K2CuSb (Cmcm) by DFT-r2SCAN → volume 32.5 Å³/atom